Computed values

r2SCAN meta-GGA gives SnSi11 [#8] (remark: doubtful: the gap is so narrow that the bands may be inverted) a hole eff. mass (directional harmonic avg.) of 0.305 m_0. WC gives tistarite (Ti2O3) (+1% biaxial strain in the (0001) plane) (remark: doubtful) a DOS near E_F (about ±0.2 eV) of 0.378 states/eV per atom. revTPSS gives BiTl [#166] (remark: doubtful) a total energy with respect to the CsCl structure type of -44.94 meV atom⁻¹. PW91 predicts that NiZnPCl [#119] has a DOS near E_F (about ±0.2 eV) of 0.568 states/eV per atom. DFT (PBE) gives TiAl2PbO6 [#123] a lattice parameter a of 3.708 Å, a c lattice constant of 7.468 Å, a crystallographic density D_x of 6.548 g/cm^3, an average distance from each atom to its closest neighbor of 1.987 Å, a shortest Pb nearest-neighbour distance of 2.622 Å and a d_max from Pb to its first coordination shell of 2.841 Å. RPBE gives Al2CoRh [#123] a DOS near E_F (about ±0.2 eV) of 0.395 states/eV per atom and an average Fermi velocity of 3.636 10⁵ m/s. WC gives an atomically thin sheet of ZrS2 (+0.75% uniaxial strain along a shortest lattice vector) a calculated minimum direct energy gap of 1.568 eV. WC gives PbSiGe2 [R3m] a DOS near E_F (about ±0.2 eV) of 0.141 states/eV per atom.